First-principles data

With harmonic transition-state theory on r²SCAN+rVV10//rev-vdW-DF2, we obtain for N2H4(ads) → NH2NH(ads) + H(ads) on Ir(211) with 1.6 nm⁻² of preadsorbed hexafluoroacetylacetonate (1.82 nm² cell, hfac: hexafluoroacetylacetonate) (remark: the same calculation in rev-vdW-DF2 missed its lab check on clean surfaces' barriers) a log10 of the forward rate constant in s⁻¹ (200 °C) of 3.3, a log10 of the forward rate constant in s⁻¹ (300 °C) of 5.0, a log10 of the forward rate constant in s⁻¹ (400 °C) of 6.1 and a log10 of the backward rate constant in s⁻¹ (300 °C, per site at unit coverages) of 3.7.
With harmonic transition-state theory on r²SCAN+rVV10//rev-vdW-DF2, we obtain for the loss of one O atom from adsorbed HCOOH to the Mo(321) surface, leaving CHOH* and O*, at a fluorine precoverage of 10.8 atoms per nm² (1.11 nm² cell) (remark: the same calculation in rev-vdW-DF2 missed its lab check on clean surfaces' barriers) a log10 of the forward rate constant in s⁻¹ (200 °C) of 9.0, a log10 of the forward rate constant in s⁻¹ (300 °C) of 9.5, a log10 of the forward rate constant in s⁻¹ (400 °C) of 9.9 and a log10 of the backward rate constant in s⁻¹ (300 °C, per site at unit coverages) of 4.0.
With harmonic transition-state theory on r²SCAN+rVV10//rev-vdW-DF2, we obtain for the reaction cyclo[CCH2CH2CHCCH2CHCH]* + O* → cyclo[CCH2CHCHCCH2CHCH]* + OH* on Rh(100) (remark: the same calculation in rev-vdW-DF2 missed its lab check on barriers) a log10 of the forward rate constant in s⁻¹ (200 °C, per site at unit coverages) of 0.5, a log10 of the forward rate constant in s⁻¹ (300 °C, per site at unit coverages) of 2.6, a log10 of the forward rate constant in s⁻¹ (400 °C, per site at unit coverages) of 4.1 and a log10 of the backward rate constant in s⁻¹ (300 °C, per site at unit coverages) of 0.7.
With harmonic transition-state theory on rev-vdW-DF2, we obtain for the reaction Ru(hfac)2(CO)2* → Ru(CF3C(O)CC(CF3)O)(hfac)(CO)2* + H* on Ru(0001) precovered with 3.8 CO per nm² (1.59 nm² cell, hfac: hexafluoroacetylacetonate) (remark: this method missed its lab check on clean surfaces' barriers; the barrier may be too high, as the path starts above the reactants' lowest state; may be too fast, as any rise to the separated fragments isn't counted) a log10 of the forward rate constant in s⁻¹ (200 °C) of 2.4, a log10 of the forward rate constant in s⁻¹ (300 °C) of 4.1 and a log10 of the forward rate constant in s⁻¹ (400 °C) of 5.4.